DFT results

amorphous SiO2 with one OH group to six Si (modelled as Si36O75H6), reaction Si-OH + NH3 → Si-NH2 + H2O of one molecule with one Si-OH bond, at one 1.61 Å bond picked as typical, with the attacked Si bonded to 4 O, and the leaving O to 1 H and 1 Si at an angle of 119° to the bond
functional: rev-vdW-DF2 on r2SCAN+rVV10 geometries
remark: the same calculation in r2SCAN+rVV10 missed its lab check on reaction energies; the glass is a bond-switching model
reaction energy E_rxn (w.r.t. the isolated molecule and bare glass, by-product outgassed, negative if downhill): 0.41 eV

bond scission of adsorbed Si3H8 that gives SiH3SiH2* and SiH3* on the Si-terminated (10-12) surface of TaSi2
functional: r2SCAN+rVV10//rev-vdW-DF2
remark: not checked against measurements
reaction energy with each species adsorbed separately: -1.50 eV

the reaction RuCl2(CO)2* → RuCl2(CO)* + CO* on Ru(0001) precovered with 5.9 N per nm², 1.02 nm² cell
functional: optB88-vdW//rev-vdW-DF2
remark: this method puts whole depositions too far uphill; the layer rearranges into a higher form than its reference, and a lower one may exist
reaction energy with each species adsorbed separately: -0.12 eV

the reaction CH3N(CH)CH3* → N(CH3)2* + CH* on Al/Ni-terminated NiAl(110)
functional: r2SCAN+rVV10//rev-vdW-DF2
remark: not checked against measurements
reaction energy with each species adsorbed separately: -0.02 eV

CHOH* -> HCO* + H* on IrSi(011) with Si termination, in the b < a < c setting
functional: r2SCAN+rVV10//rev-vdW-DF2
remark: not checked against measurements
reaction energy with each species adsorbed separately: -0.94 eV

splitting of surface-bound NH2 into surface-bound NH and one hydrogen adatom on the (001) face of beta-Mo2N terminated by molybdenum and nitrogen
functional: optB88-vdW//rev-vdW-DF2
remark: not checked against measurements
reaction energy with each species adsorbed separately: -0.21 eV

the reaction Co(CH2CHCH2)(CO)* → Co(CO)* + CH2CHCH2* on Co(0001)
functional: rev-vdW-DF2
remark: this method puts whole depositions too far uphill
reaction energy with each species adsorbed separately: -0.02 eV

loss of one H atom from adsorbed CHCNCH to the Al/Ir-terminated IrAl(110) surface, leaving CHCNC* and H*
functional: optB88-vdW//rev-vdW-DF2
remark: not checked against measurements
reaction energy with each species adsorbed separately: 0.14 eV

the reaction CH3CH2OH* → CH3CH2O* + H* on Ir(111)
functional: r2SCAN+rVV10//rev-vdW-DF2
remark: not checked against measurements
reaction energy with each species adsorbed separately: 0.02 eV

bare TiSi2 (C54) (001), reaction MoCl5 → MoCl3* + Cl* + Cl* (in which further bonds part too), in-plane cell area 1.57 nm²
functional: r2SCAN+rVV10
remark: not checked against measurements; other bonds change too; the slab has a lower form
reaction energy before product desorption, relative to the separated reactants: -7.87 eV

OH-terminated amorphous Ta2O5 (4.7 OH nm⁻²), reaction [C5H7O2]* + Ru(tmm)(CO)3 → [C5H7O2]Ru(tmm)(CO)2* + CO (Ru(tmm)(CO)3 = tricarbonyl(trimethylenemethane)ruthenium) at a full inhibitor layer of acetylacetone (enol) (bound by Hacac + OH* → C5H7O2* + H2O; 3.1 per nm²), in-plane cell area 1.27 nm²
functional: rev-vdW-DF2//r2SCAN+rVV10
remark: not checked against measurements; one patch of a glass that a learned potential made; the slab has a lower form
reaction energy before product desorption, relative to the separated reactants: 1.16 eV
net reaction energy with reactants and products at infinite separation: 1.17 eV

otherwise clean Si(001)-2×1 in which the first atom's dimer partner is one C atom, reaction Cl* + H* → HCl(g) (recombinative desorption) at neighbouring atoms of two dimers in one row (Si-Cl and Si-H), in-plane supercell area 2.36 nm²
functional: rev-vdW-DF2//r2SCAN+rVV10
remark: not checked against measurements
reaction energy ΔE_r to the isolated products: 2.32 eV

loss of one H atom from adsorbed CH3CH2CH3 to the Co/Si-terminated CoSi(100) surface, leaving CH3CHCH3* and H*
functional: optB88-vdW//rev-vdW-DF2
remark: not checked against measurements
reaction energy with each species adsorbed separately: 0.30 eV

SiBr3CH3* dissociation to SiBr2CH3* + Br* at the (110) surface of molybdenum
functional: rev-vdW-DF2
remark: not checked against measurements
reaction energy with each species adsorbed separately: -1.38 eV

dissociation of adsorbed cyclo[CH2CH2CH2CH2CH2CH2CH2CH] into cyclo[CH2CH2CH2CH2CH2CH2CHCH]* and H* on Rh(111)
functional: rev-vdW-DF2
remark: not checked against measurements
reaction energy with each species adsorbed separately: -0.57 eV

clean tungsten (110) surface, reaction [C6H5N]H* + Mo(NtBu)2(NMe2)2 → [C6H5N]Mo(NtBu)2(NMe2)* + HNMe2 (Mo(NtBu)2(NMe2)2 = bis(tert-butylimido)bis(dimethylamido)molybdenum) at a full inhibitor layer of aniline (bound by aniline → C6H6N* + ½ H2; 2.0 per nm²), in-plane cell area 1.48 nm²
functional: r2SCAN+rVV10
remark: not checked against measurements
reaction energy before product desorption, relative to the separated reactants: -1.22 eV
net reaction energy with reactants and products at infinite separation: -1.23 eV

hydroxylated rutile SnO2(110) with 4.7 terminal OH and 4.7 bridging OH per nm², reaction O-H* + HfCl4 → O-HfCl3* + HCl (first ligand exchange), in-plane supercell area 1.29 nm²
functional: r2SCAN+rVV10
remark: not checked against measurements; sensitive to the slab's thickness
net reaction energy including product desorption, from separated reactants to separated products: -0.77 eV
reaction energy from separated reactants to adsorbed products, before desorption: -1.18 eV
E_des (product): 0.42 eV

bond scission of adsorbed Co(PF3)3 that gives Co(PF3)2* and PF3* on the Si-terminated (111) surface of CoSi2
functional: r2SCAN+rVV10//rev-vdW-DF2
remark: this method puts whole depositions too far uphill
reaction energy with each species adsorbed separately: -1.54 eV

TiCl* dissociation to Ti* and Cl* on γ-TiAl(110) with Al termination
functional: RPBE//rev-vdW-DF2
remark: this method puts whole depositions too far uphill
reaction energy with each species adsorbed separately: 1.01 eV

amorphous MoO3 with 4.1 OH per nm² (a model of molybdenum's native oxide), reaction O-H* + Ru(C6H6)(chd) → O-Ru(chd)(C6H6·H)* (Ru(C6H6)(chd) = (benzene)(1,3-cyclohexadiene)ruthenium), 1.46 nm² cell
functional: rev-vdW-DF2//r2SCAN+rVV10
remark: not checked against measurements; one patch of a glass that a learned potential made
reaction energy before product desorption, relative to the separated reactants: -1.05 eV

reaction MoHCp2* → MoCp2* + H* on Mo/Si-terminated tetragonal MoSi2(110)
functional: optB88-vdW//rev-vdW-DF2
remark: this method puts whole depositions too far uphill
reaction energy with each species adsorbed separately: 0.07 eV

clean copper (100) surface, reaction MoOCl4 → MoOCl3* + Cl*, in-plane cell area 1.01 nm²
functional: RPBE//r2SCAN+rVV10
remark: not checked against measurements
reaction energy before product desorption, relative to the separated reactants: -1.14 eV

*CH3CH(CH3)NCHCHO + *O → *CH3CH(CH3)NCHCO + *OH on Ni(111)
functional: r2SCAN+rVV10//rev-vdW-DF2
remark: not checked against measurements
reaction energy with each species adsorbed separately: -0.06 eV

OH-terminated amorphous HfO2 (6.7 OH nm⁻²), reaction O-H* + HfCp(NMe2)3 → O-Hf(C5H5)(NMe2)2* + HNMe2 (HfCp(NMe2)3 = (cyclopentadienyl)tris(dimethylamido)hafnium) at a full inhibitor layer of aniline (bound by aniline + OH* → C6H6N* + H2O; 4.2 per nm²), in-plane cell area 1.19 nm²
functional: optB88-vdW//r2SCAN+rVV10
remark: not checked against measurements; a spectator ligand has slipped on or left its metal; a surface atom is drawn up, over an unknown barrier; one patch of a glass that a learned potential made
reaction energy before product desorption, relative to the separated reactants: 0.48 eV